Simulation summary

α-AlF3, Co_Al defect, under the most favourable growth conditions for the dopant, Δμ_Co = -3.39 eV and Δμ_Al = -10.3 eV relative to the elemental phases by r2SCAN with HSE06 band edges (remark: an unsure finite-size correction; not checked against measurements) => defect formation energy at the valence band maximum (q = -2) 16.34 eV
ferroelectric LiTaO3, B_O defect, under the most favourable growth conditions for the dopant, Δμ_B = -0.67 eV and Δμ_O = -4.06 eV relative to the elemental phases by r2SCAN with HSE06 band edges (remark: an unsure finite-size correction; not checked against measurements) => defect formation energy at the valence band maximum (q = +5) -15.82 eV, formation energy ΔE_f with the Fermi level at the center of the bandgap -2.22 eV
cubic BN, Ni_B defect, under the most favourable growth conditions for the dopant, Δμ_Ni = 0 eV and Δμ_B = -1.6 eV relative to the elemental phases by r2SCAN with HSE06 band edges (remark: not converged with the cell's size; not checked against measurements) => defect formation energy at the valence band maximum (q = +2) 4.31 eV, defect formation energy at the valence band maximum (q = +1) 4.47 eV, defect formation energy at the valence band maximum (q = 0) 5.29 eV, defect formation energy at the valence band maximum (q = -1) 8.44 eV, defect formation energy at the valence band maximum (q = -2) 13.60 eV, formation energy ΔE_f with the Fermi level at the center of the bandgap 5.29 eV
c-BAs, La_B defect, under the most favourable growth conditions for the dopant, Δμ_La = -3.68 eV and Δμ_B = -0.24 eV relative to the elemental phases by r2SCAN with HSE06 band edges (remark: not converged with the cell's size; the defect may not keep this charge in a larger cell; not checked against measurements) => defect formation energy at the valence band maximum (q = -1) 11.41 eV
2H-WS2 in P63/mmc, Be_W defect, under the most favourable growth conditions for the dopant, Δμ_Be = -2.47 eV and Δμ_W = -2.74 eV relative to the elemental phases by r2SCAN+rVV10 with HSE06 band edges (remark: not checked against measurements) => defect formation energy at the valence band maximum (q = 0) 4.26 eV
3C-SiC in F-43m, interstitial Zn, in the growth that favours it most, with chemical potentials relative to the elements of 0 eV for Zn by r2SCAN with HSE06 band edges (remark: a lower state may be missing; not checked against measurements) => defect formation energy at the valence band maximum (q = +2) 3.15 eV, formation energy ΔE_f with the Fermi level at the center of the bandgap 5.38 eV
low quartz (SiO2), Gd_Si defect, under the most favourable growth conditions for the dopant, Δμ_Gd = -8.32 eV and Δμ_Si = -6.86 eV relative to the elemental phases by r2SCAN with HSE06 band edges (remark: not converged with the cell's size; an unsure finite-size correction; the guest's 4f shell is frozen; not checked against measurements) => defect formation energy at the valence band maximum (q = +3) 2.72 eV, defect formation energy at the valence band maximum (q = +2) 2.90 eV
monoclinic ZrO2 in P21/c, Pt on Zr's site, with the pure elements as reservoirs by HSE (remark: a hybrid suits this metal reservoir poorly; not checked against measurements) => defect formation energy at the valence band maximum (q = -4) 25.41 eV
diamond (C), Sn_C defect, chemical potentials referenced to the elemental phases by HSE (remark: not converged with the cell's size; not checked against measurements) => defect formation energy at the valence band maximum (q = +1) 13.72 eV
AlN, Gd_Al defect, under the most favourable growth conditions for the dopant, Δμ_Gd = -2.62 eV and Δμ_Al = -2.23 eV relative to the elemental phases by r2SCAN with HSE06 band edges + a polaron self-interaction correction (remark: not converged with the cell's size; the guest's 4f shell is frozen; not checked against measurements) => defect formation energy at the valence band maximum (q = +1) 1.77 eV
tetragonal BaTiO3 in P4mm, Ru_Ti defect, chemical potentials referenced to the elemental phases by HSE (remark: the perfect host is probably unstable at 0 K; a hybrid suits this metal reservoir poorly; not checked against measurements) => defect formation energy at the valence band maximum (q = 0) 6.78 eV, defect formation energy at the valence band maximum (q = -1) 8.90 eV, defect formation energy at the valence band maximum (q = -2) 11.29 eV
MgO, B_i defect, under the most favourable growth conditions for the dopant, Δμ_B = -0.05 eV relative to the elemental phase by r2SCAN with HSE06 band edges (remark: a lower state may be missing; not checked against measurements) => defect formation energy at the valence band maximum (q = +2) -0.45 eV, defect formation energy at the valence band maximum (q = +1) 3.50 eV, defect formation energy at the valence band maximum (q = 0) 7.93 eV, defect formation energy at the valence band maximum (q = -1) 13.24 eV, defect formation energy at the valence band maximum (q = -2) 20.05 eV